Task: estimate the r²SCAN+U result for MgNiMoO(PO4)2 in Pnma.
Answer: on-site magnetic moment m_Ni 1.71 μB and on-site magnetic moment m_Mo -1.01 μB

Q: What does DFT (r2SCAN) give for Zr4C2S in R-3m?
A: The CIELAB lightness L* is 68, the a* is 5, the b* coordinate in CIELAB colour space is 3 and the C* value in CIELAB color space is 5.

Q: What does DFT (r2SCAN) give for AuBiOS in #4?
A: The Bi 6s electron count per atom (filled states) is 1.8, the DOS-weighted average of E − E_VBM over occupied Bi 6s states is -9.70 eV, the Bi 6p electron count per atom (filled states) is 1.5, the DOS-weighted average of E − E_VBM over occupied Bi 6p states is -4.52 eV, the Au 5d electron count per atom (filled states) is 9.5 and the DOS-weighted average of E − E_VBM over occupied Au 5d states is -3.34 eV.

Q: What does DFT (r2SCAN) give for CuEu2S3 in #62?
A: The Cu–S nearest-neighbor distance is 2.30 Å and the Eu–S nearest-neighbor distance is 2.86 Å.

Task: estimate the r²SCAN shifted to the HSE06 gap result for LuN in Fm-3m.
Answer: long-wavelength refractive index 3.02, ε_inf 9.09, refractive index n (λ = 589 nm) 3.26, direct absorption onset at α = 1 μm⁻¹ 1.58 eV, theoretical absorption onset relative to the band gap 0.73 eV and direct absorption onset at α = 10 μm⁻¹ 1.68 eV

Task: estimate the DFT (r2SCAN) result for TiW3 in #225.
Answer: average Bader volume of Ti 9.5 Å³ and average Bader volume of W 17.9 Å³

Q: What does r²SCAN+rVV10 give for AgCSO3F3 (silver trifluoromethanesulfonate) in #148?
A: The bulk elastic modulus is 17 GPa.

Task: estimate the DFT (r2SCAN) result for Zr3Ir2PtZn3 in P-62m.
Answer: magnitude of CQ(Zn) 4.94 MHz and Zn NQR frequency ν_NQR (highest line) 1.47 MHz

Task: estimate the DFT (r2SCAN) result for CuInRhTi in #216.
Answer: ε2 at 3 eV excluding the intraband (Drude) term 19 and ε2 at 5 eV excluding the intraband (Drude) term 6.8

Task: estimate the r²SCAN+rVV10 result for Ba2Bi3Sn in #62.
Answer: D(EF) 0.32 per eV per atom

Q: What does DFT (r2SCAN) give for BaRh2Sn in Pmmn?
A: The D(EF) is 0.64 per eV per atom.

Q: What does DFT (r2SCAN) give for Ag2Zn9Zr in #166?
A: The average Bader volume of Zr is 16.6 Å³, the average Bader volume of Ag is 19.0 Å³ and the average Bader volume of Zn is 14.2 Å³.

Task: estimate the r²SCAN+U result for MgAlCrO4 in Imma.
Answer: VB1–VB2 splitting in the spin channel of the VBM 0.00 eV

Q: What does DFT (r2SCAN) give for Mo3TaW4 in #47?
A: The plasma energy ħω_p is 6.75 eV, the square root of the mean-square Fermi velocity is 8.35 ×10⁵ m/s, the resistivity–mean free path product (ρλ) is 9.71 ×10⁻¹⁶ Ω m², the plasma frequency along the direction where it is lowest is 6.71 eV, the maximum plasma frequency is 6.79 eV and the resistivity × MFP along the best axis is 9.50 ×10⁻¹⁶ Ω m².

Q: What does DFT (r2SCAN) give for As4HfPd4Ti2 in #6?
A: The average QTAIM charge of Hf is 1.74 e, the average QTAIM charge of Ti is 1.48 e, the average QTAIM charge of Pd is -0.43 e and the average QTAIM charge of As is -0.75 e.

Q: What does DFT (r2SCAN) give for Nd2Re3Si5 in #128?
A: The CIELAB lightness L* is 71, the a* is 0.00, the b* coordinate in CIELAB colour space is 2 and the C* value in CIELAB color space is 2.